transition-state theory on rev-vdW-DF2//r2SCAN+rVV10 predicts that the reaction MoO2Cl2 → MoO2Cl* + Cl* at a full inhibitor layer of butyltrihydroxysilane (bound by Si(nBu)(OH)3 → SiC4H11O3* + ½ H2; 5.2 per nm²) on bare Mo(110) (1.54 nm² cell, gas at 10 Pa) (remark: not checked against measurements; from a constrained structure, not a true saddle; includes a rearrangement of the surface; the adsorbed precursor is ionized, so this holds only at about one per cell; the inhibitors move aside, over an unknown barrier; the product can fall back, so it assumes a further step that takes 1 s; the reference layer relaxed to a lower form; the top may be a constrained point on the way into the layer; with estimated vibrations) has a log10 of the net rate per site in s⁻¹ at 250 °C, for this reaction in the absence of competing ones of -24.0, a log10 of the net rate per site in s⁻¹ at 400 °C, for this reaction in the absence of competing ones of -21.9 and a log10 of the net rate per site in s⁻¹ at 550 °C, for this reaction in the absence of competing ones of -20.4.
transition-state theory on optB88-vdW//r2SCAN+rVV10 predicts that H2 adsorbed on a full inhibitor layer of butyltrihydroxysilane (bound by Si(nBu)(OH)3 + OH* → SiC4H11O3* + H2O; 3.6 per nm²) on amorphous Al₂O₃ with 7.2 OH per 100 Å² of surface (supercell area 1.11 nm², p_gas = 10 Pa) (remark: r2SCAN+rVV10 missed its lab check on layers' densities and losses; one patch of a glass that a learned potential made; the slab has a lower form) has a common logarithm of the fraction of sites occupied by the intact molecule at equilibrium at 250 °C, disregarding reactions of -7.4.
optB88-vdW//r2SCAN+rVV10 predicts that the reaction MoCl5 → MoCl5* (in which the surface's Si-Si bond parts) on (110)-oriented silicon terminated with one hydrogen per topmost surface atom (surface cell area 1.25 nm²) (remark: not checked against measurements) has a reaction energy from the separated reactants to the adsorbed products of 0.07 eV.
transition-state theory on optB88-vdW//r2SCAN+rVV10 predicts that the reaction MoCl5 → MoCl4* + Cl* at a full inhibitor layer of aniline (bound by aniline → C6H6N* + ½ H2; 2.4 per nm²) on pristine Ta(110) (supercell area 1.23 nm², p_gas = 10 Pa) (remark: not checked against measurements; a product has no bond to the surface, and might desorb; the adsorbed precursor is ionized, so this holds only at about one per cell; the product can fall back, so it assumes a further step that takes 1 s; with estimated vibrations) has a log10 of the net rate per site in s⁻¹ at 250 °C, for this reaction in the absence of competing ones of 4.0, a log10 of the net rate per site in s⁻¹ at 400 °C, for this reaction in the absence of competing ones of 0.2 and a log10 of the net rate per site in s⁻¹ at 550 °C, for this reaction in the absence of competing ones of -2.6.
r2SCAN+rVV10 gives the reaction Ru(PhEt)(Et-chd) → Ru(PhEt)* + Et-chd (with further changes of bonds; Ru(PhEt)(Et-chd) = (1-ethyl-1,4-cyclohexadiene)(ethylbenzene)ruthenium) on SiC (4H polytype, (0001) surface, one OH bound to each top Si) (surface cell area 0.98 nm²) (remark: not checked against measurements; on the hexagonally stacked one of this polytype's two terraces) a reaction energy from the separated reactants to the separated products, with the surface annealed of 1.50 eV.
transition-state theory on r2SCAN+rVV10 predicts that tetrakis(dimethylamido)hafnium adsorbed on a full inhibitor layer of butanethiol (bound by BuSH → C4H9S* + H*; 0.8 per nm²) on bare a-HfO₂ (surface cell area 1.19 nm²) (remark: not checked against measurements; one patch of a glass that a learned potential made; with estimated vibrations) has an Arrhenius activation energy for molecular desorption (250 °C) of 3.19 eV, a log10 of the attempt frequency for molecular desorption in s⁻¹ at 250 °C of 22.6, a 150 °C rate constant for desorption as the intact molecule, as log10(k/s⁻¹) of -15.4, a 250 °C rate constant for desorption as the intact molecule, as log10(k/s⁻¹) of -8.1 and a 350 °C rate constant for desorption as the intact molecule, as log10(k/s⁻¹) of -3.2.
optB88-vdW//r2SCAN+rVV10 predicts that the reaction Ru(tmm)(CO)3 → Ru(tmm)(CO)2* + CO* (Ru(tmm)(CO)3 = tricarbonyl(trimethylenemethane)ruthenium) at a full inhibitor layer of HCOOH (bound by HCOOH → CHO2* + ½ H2; 6.7 per nm²), less one molecule per cell, on pristine Cu(111) (surface cell area 1.48 nm²) (remark: not checked against measurements; the inhibitors move aside, over an unknown barrier) has a reaction energy from the separated reactants to the adsorbed products of -0.02 eV.
transition-state theory on rev-vdW-DF2//r2SCAN+rVV10 predicts that the reaction Ge-H* + MoF6 → Ge-F* + MoHF5 on Ge(100)-(2×1), with one H on each dimer atom (1.28 nm² cell, gas at 10 Pa) (remark: this method missed its lab check on sticking probabilities; a higher saddle may lie on the way; the path was followed in a higher electronic state) has a log10 of the rate constant of the reverse reaction in s⁻¹ at 250 °C of 11.4 and a log10 of the reaction probability per impingement at T = 250 °C of -8.5.
r2SCAN+rVV10 gives the reaction MoO2Cl2 → MoOCl2* + O* at a full inhibitor layer of butanal (bound by butanal → C4H7O* + ½ H2; 3.8 per nm²) on pristine Ru(0001) (surface cell area 1.57 nm²) (remark: not checked against measurements; a higher saddle may lie on the way; an unconfirmed saddle; the inhibitors move aside, over an unknown barrier) a transition-state energy referenced to the reactants at infinite separation of -1.15 eV, an activation barrier relative to the adsorbed state of 0.37 eV and a ΔE‡ shift of the TS level by the inhibitor (inhibited − uninhibited, best site on each) of 1.92 eV.
r2SCAN+rVV10 gives the reaction O-H* + Zr(NMe2)4 → O-Zr(NMe2)3* + HNMe2 (Zr(NMe2)4 = tetrakis(dimethylamido)zirconium) at a full inhibitor layer of aniline (bound by aniline + OH* → C6H6N* + H2O; 2.3 per nm²), less one molecule per cell, on hydroxylated m-ZrO₂(-111) with 4.5 × 10¹⁴ bridging OH/cm² (surface cell area 1.33 nm²) (remark: other bonds change too) a reacting H–N bond distance at the saddle point of 1.27 Å, a reacting Zr–O bond distance at the saddle point of 2.29 Å, a reacting O–H bond distance at the saddle point of 1.22 Å and a reacting Zr–N bond distance at the saddle point of 2.25 Å.
ωB97M-V//r2SCAN+rVV10 gives the reaction CoCp(CO)2 → Co(C5H5)(CO)* + CO (CoCp(CO)2 = dicarbonyl(cyclopentadienyl)cobalt) at a full inhibitor layer of acetic acid (bound by AcOH + OH* → C2H3O2* + H2O; 3.4 per nm²) on amorphous SiO₂ with 4.1 OH per 100 Å² of surface (surface cell area 1.45 nm²) (remark: not checked against measurements; from a constrained structure, not a true saddle; one patch of a glass that a learned potential made; the slab has a lower form) a transition-state energy referenced to the reactants at infinite separation of 1.22 eV, an activation barrier relative to the adsorbed state of 1.95 eV and a ΔE‡ shift of the TS level by the inhibitor (inhibited − uninhibited, best site on each) of 0.29 eV.
transition-state theory on HSE06-D3(BJ)//r2SCAN+rVV10 gives tetrakis(dimethylamido)hafnium adsorbed on a full inhibitor layer of (dimethylamino)trimethylsilane (bound by SiMe3(NMe2) + H* → SiC3H9* + C2H7N; 2.8 per nm²) on Co native oxide surface model: wurtzite CoO(0001), 5.7 OH/nm², all bridging (supercell area 1.40 nm², p_gas = 10 Pa) (remark: not checked against measurements; with estimated vibrations) a common logarithm of the fraction of sites occupied by the intact molecule at equilibrium at 250 °C, disregarding reactions of -9.9.